First-principles data

β-Ga2O3 (space group C2/m), pressure: 5 GPa | r2SCAN | mean lattice thermal conductivity at 300 K: 21.48 W/(m K) | mean lattice thermal conductivity at 300 K with a single isotope of each element: 21.74 W/(m K) [measured: Ga2O3 (β, C2/m) at ambient pressure: thermal conductivity 21 W/(m K)]
PtTiSi (space group F-43m), +1% isotropic strain within the (001) plane | PET-MAD-S 1.6 (machine-learned potential) | mean lattice thermal conductivity at 300 K: 34.43 W/(m K) | lattice thermal conductivity across the c axis at 300 K: 34.71 W/(m K) | lattice thermal conductivity along the c axis at 300 K: 33.87 W/(m K) | mean lattice thermal conductivity at 300 K with a single isotope of each element: 35.68 W/(m K)